According to DFT (r2SCAN), the (110) surface of TiSn2O4 in P42/mbc has an E_surf of 0.3 J/m^2. At the DFT (r2SCAN) level, the TaMo3(110) surface in Pm-3n shows an E_surf of 3.0 J/m^2. At the DFT (r2SCAN) level, the CaCdSi2P4(121) surface in I-4 shows an E_surf of 0.8 J/m^2. At the DFT (r2SCAN) level, the Zr6FeGa2(11-20) surface in P-62m shows an E_surf of 1.6 J/m^2. According to r2SCAN+rVV10, the MgZr2(10-17) surface in R-3m has an E_surf of 1.7 J/m^2. According to r2SCAN+U, the (101) surface of Ni5GeO4(BO3)2 in Pmc21 has an E_surf of 1.2 J/m^2. At the r2SCAN+rVV10 level, the SrPtGe(502) surface in P213 (remark: perhaps lowered by a distortion) shows an E_surf of 1.2 J/m^2. At the DFT (r2SCAN) level, the Sc6ReO12(21-31) surface in R-3 shows an E_surf of 1.1 J/m^2. At the DFT (LDA) level, the Cr2B3(111) surface in Cmcm (treated as non-magnetic) shows an E_surf of 2.6 J/m^2. According to DFT (r2SCAN), the (100) surface of DyScS3 in Pnma has an E_surf of 0.9 J/m^2. At the r2SCAN+rVV10 level, the CdIn4As4Se(11-20) surface in R3m shows an E_surf of 0.7 J/m^2. At the DFT (r2SCAN) level, the LaPtSi2(131) surface in Cmcm shows an E_surf of 1.3 J/m^2. According to r2SCAN+rVV10, the (001) surface of Ag2CdGeTe4 in I-4 (remark: may be polar) has an E_surf of 0.5 J/m^2. According to DFT (r2SCAN), the Mg2SeS(113) surface in P-4m2 has an E_surf of 0.8 J/m^2. According to DFT (r2SCAN), the Sc2InN(10-10) surface in P63/mmc has an E_surf of 1.2 J/m^2. According to DFT (r2SCAN), the CaHo2Zn3(102) surface in P4/mmm has an E_surf of 1.2 J/m^2.